DFT results

At the SevenNet-l3i5+D3(BJ) (machine-learned potential) level, LuBiO₂I₂ [P4mm] shows a c44 of 9.72 GPa and a Hill-averaged Poisson ratio of 0.271.
According to MACE-MPA-0 (machine-learned potential), Rh₄CuAl₅ [P6̄m2] has a c44 of 71.28 GPa, a Hill-averaged Poisson ratio of 0.308, a polycrystalline P-wave velocity of 5.258 km/s, a S-wave velocity of the polycrystalline material of 2.771 km/s and a Debye characteristic temperature from elastic data of 382.6 K.
According to PET-MAD-S 1.6 (machine-learned potential), HfSi3C4 [P-4m2] (remark: doubtful: the cell is unstable against strain in DFT) has a c44 of 47.47 GPa, a Hill-averaged Poisson ratio of 0.318, a polycrystalline P-wave velocity of 7.351 km/s, a S-wave velocity of the polycrystalline material of 3.795 km/s and a Debye characteristic temperature from elastic data of 558.8 K.
According to MACE-MPA-0 (machine-learned potential), Ta2W3CN4 [P3m1] has a c44 of 96.68 GPa, a Hill-averaged Poisson ratio of 0.337, a polycrystalline P-wave velocity of 5.952 km/s, a S-wave velocity of the polycrystalline material of 2.951 km/s and a Debye characteristic temperature from elastic data of 452.1 K.
At the PET-OMat-S (machine-learned potential) level, CoPt₂Si₆ [P3̄m1] shows a c44 of 22.17 GPa, a Hill-averaged Poisson ratio of 0.399, a polycrystalline P-wave velocity of 5.066 km/s, a S-wave velocity of the polycrystalline material of 2.079 km/s and a Debye characteristic temperature from elastic data of 283.5 K.
According to SevenNet-0 (machine-learned potential), RhIn₂ [I4/mcm] has a c44 of 17.86 GPa, a Hill-averaged Poisson ratio of 0.385, a polycrystalline P-wave velocity of 3.837 km/s, a S-wave velocity of the polycrystalline material of 1.658 km/s and a Debye characteristic temperature from elastic data of 202.8 K.
At the PET-OMAD-S (machine-learned potential) level, Ga₅AlP₂Sb₄ [P3m1] shows a c44 of 26.37 GPa, a Hill-averaged Poisson ratio of 0.276, an empirically estimated Vickers hardness of 4.458 GPa, a polycrystalline P-wave velocity of 4.373 km/s, a S-wave velocity of the polycrystalline material of 2.433 km/s and a Debye characteristic temperature from elastic data of 273.5 K.
At the SevenNet-l3i5 (machine-learned potential) level, V₄GaSn [P4/mmm] shows a c44 of 58.33 GPa, a Hill-averaged Poisson ratio of 0.363, a polycrystalline P-wave velocity of 5.700 km/s, a S-wave velocity of the polycrystalline material of 2.645 km/s and a Debye characteristic temperature from elastic data of 358.9 K.
At the DFT (LDA) level, RbIBr₂ (rubidium dibromoiodate) [P6₃/mmc] shows a c44 of -1.15 GPa.
According to DFT-r2SCAN, Bi2O2Te [Fmmm] has a c44 of 23.20 GPa, a Γ-point frequency of the computational cell's topmost phonon branch of 440.3 cm^-1, a Hill-averaged Poisson ratio of 0.309, a polycrystalline P-wave velocity of 3.666 km/s, a S-wave velocity of the polycrystalline material of 1.929 km/s and a Debye characteristic temperature from elastic data of 235.0 K.
At the SevenNet-0 (machine-learned potential) level, AgZn₂GaO₄ [I4̄2m] shows a c44 of 38.89 GPa, a Hill-averaged Poisson ratio of 0.389, a polycrystalline P-wave velocity of 5.155 km/s, a S-wave velocity of the polycrystalline material of 2.198 km/s and a Debye characteristic temperature from elastic data of 312.9 K.
At the MACE-MPA-0 (machine-learned potential) level, V₂ZnN [P6₃/mmc] shows a c44 of 102.9 GPa, a Hill-averaged Poisson ratio of 0.294, a polycrystalline P-wave velocity of 6.603 km/s, a S-wave velocity of the polycrystalline material of 3.569 km/s and a Debye characteristic temperature from elastic data of 523.5 K.
According to MACE-MPA-0 (machine-learned potential), LaYSbTe [R3m] has a c44 of 44.86 GPa, a Hill-averaged Poisson ratio of 0.278, a polycrystalline P-wave velocity of 3.877 km/s, a S-wave velocity of the polycrystalline material of 2.149 km/s and a Debye characteristic temperature from elastic data of 224.2 K.
According to PET-MAD-S 1.6 (machine-learned potential), PdGa₂ [I4/mcm] has a c44 of 33.89 GPa, a Γ-point frequency of the computational cell's topmost phonon branch of 253.3 cm^-1, a Hill-averaged Poisson ratio of 0.386, a polycrystalline P-wave velocity of 4.031 km/s, a S-wave velocity of the polycrystalline material of 1.735 km/s and a Debye characteristic temperature from elastic data of 230.9 K.
According to PET-MAD-S 1.6 (machine-learned potential), LaZrCu₂Ga₂ [P6̄m2] has a c44 of 32.20 GPa, a Hill-averaged Poisson ratio of 0.294, a polycrystalline P-wave velocity of 4.414 km/s, a S-wave velocity of the polycrystalline material of 2.384 km/s and a Debye characteristic temperature from elastic data of 294.8 K.
According to PET-OMat-S (machine-learned potential), BaRh₂Cd [R3̄m] has a c44 of 6.24 GPa and a Hill-averaged Poisson ratio of 0.346.
According to PET-OMAD-S (machine-learned potential), In₂Al₃Sb₄As [R3m] has a c44 of 21.65 GPa, a Hill-averaged Poisson ratio of 0.281, an empirically estimated Vickers hardness of 3.786 GPa, a polycrystalline P-wave velocity of 4.121 km/s, a S-wave velocity of the polycrystalline material of 2.276 km/s and a Debye characteristic temperature from elastic data of 243.2 K.
At the PET-OMAD-S (machine-learned potential) level, MgZr2Rh [P4mm] shows a c44 of 59.53 GPa, a Hill-averaged Poisson ratio of 0.277, a polycrystalline P-wave velocity of 4.733 km/s, a S-wave velocity of the polycrystalline material of 2.627 km/s and a Debye characteristic temperature from elastic data of 325.8 K.
At the DFT-PBEsol level, Ga₄P₂AsSb [P3m1] shows a c44 of 33.06 GPa, a Hill-averaged Poisson ratio of 0.260, an empirically estimated Vickers hardness of 5.830 GPa, a polycrystalline P-wave velocity of 4.927 km/s, a S-wave velocity of the polycrystalline material of 2.805 km/s and a Debye characteristic temperature from elastic data of 327.7 K.
According to DFT-PBEsol, AgNi₂In [P6₃/mmc] has a c44 of 27.85 GPa, a Hill-averaged Poisson ratio of 0.389, a polycrystalline P-wave velocity of 4.385 km/s, a S-wave velocity of the polycrystalline material of 1.869 km/s and a Debye characteristic temperature from elastic data of 256.0 K.
At the MACE-MPA-0 (machine-learned potential) level, Mg3Cu4S5Se2 [R3m] shows a c44 of 7.26 GPa, a Hill-averaged Poisson ratio of 0.391, a polycrystalline P-wave velocity of 4.507 km/s, a S-wave velocity of the polycrystalline material of 1.905 km/s and a Debye characteristic temperature from elastic data of 231.7 K.
According to SevenNet-l3i5 (machine-learned potential), Mg₄Pd₂GaAl [P6̄m2] has a c44 of 14.09 GPa, a Hill-averaged Poisson ratio of 0.386, a polycrystalline P-wave velocity of 4.471 km/s, a S-wave velocity of the polycrystalline material of 1.928 km/s and a Debye characteristic temperature from elastic data of 246.2 K.
At the PET-OMAD-S (machine-learned potential) level, Ti₂PdN [R3m] shows a c44 of 47.84 GPa, a Hill-averaged Poisson ratio of 0.326, a polycrystalline P-wave velocity of 6.293 km/s, a S-wave velocity of the polycrystalline material of 3.195 km/s and a Debye characteristic temperature from elastic data of 461.2 K.
According to PET-MAD-S 1.6 (machine-learned potential), BaCaF2Br2 [P4mm] has a c44 of 21.75 GPa, a Hill-averaged Poisson ratio of 0.281, a polycrystalline P-wave velocity of 3.724 km/s, a S-wave velocity of the polycrystalline material of 2.054 km/s and a Debye characteristic temperature from elastic data of 241.4 K.
According to DFT-PBEsol, In₅NP₄ [R3m] has a c44 of 27.80 GPa, a Hill-averaged Poisson ratio of 0.313, an empirically estimated Vickers hardness of 4.665 GPa, a polycrystalline P-wave velocity of 4.727 km/s, a S-wave velocity of the polycrystalline material of 2.468 km/s and a Debye characteristic temperature from elastic data of 287.8 K.
According to PET-MAD-S 1.6 (machine-learned potential), Sc₂YAl₂N₅ [R3̄m] has a c44 of 136.0 GPa, a Hill-averaged Poisson ratio of 0.220, a polycrystalline P-wave velocity of 9.104 km/s, a S-wave velocity of the polycrystalline material of 5.456 km/s and a Debye characteristic temperature from elastic data of 815.6 K.
At the PET-OMAD-S (machine-learned potential) level, VRu₂Zn [P4/mmm] shows a c44 of 90.48 GPa, a Hill-averaged Poisson ratio of 0.317, a polycrystalline P-wave velocity of 5.912 km/s, a S-wave velocity of the polycrystalline material of 3.058 km/s and a Debye characteristic temperature from elastic data of 432.9 K.
According to MACE-MPA-0 (machine-learned potential), Na₂MgSnBr₆ [R3] has a c44 of 10.32 GPa, a Hill-averaged Poisson ratio of 0.319, a polycrystalline P-wave velocity of 3.095 km/s, a S-wave velocity of the polycrystalline material of 1.595 km/s and a Debye characteristic temperature from elastic data of 169.3 K.
According to MACE-MPA-0 (machine-learned potential), YAuSe₂ [R3̄m] has a c44 of 3.57 GPa and a Hill-averaged Poisson ratio of 0.401.
According to PET-OMAD-S (machine-learned potential), YRuAl [P-62m] has a c44 of 56.66 GPa, a Hill-averaged Poisson ratio of 0.336, a polycrystalline P-wave velocity of 5.060 km/s, a S-wave velocity of the polycrystalline material of 2.517 km/s and a Debye characteristic temperature from elastic data of 319.1 K.
At the DFT-PBEsol level, ZrGeO₄ (zirconium orthogermanate) [I4₁/a] shows a c44 of 75.14 GPa, a Hill-averaged Poisson ratio of 0.319, a polycrystalline P-wave velocity of 7.562 km/s, a S-wave velocity of the polycrystalline material of 3.898 km/s and a Debye characteristic temperature from elastic data of 595.2 K.
At the PET-OMAD-S (machine-learned potential) level, BaTe (barium monotelluride) [P6₃/mmc] shows a c44 of 20.09 GPa, a Hill-averaged Poisson ratio of 0.264, a polycrystalline P-wave velocity of 3.048 km/s, a S-wave velocity of the polycrystalline material of 1.726 km/s and a Debye characteristic temperature from elastic data of 164.7 K.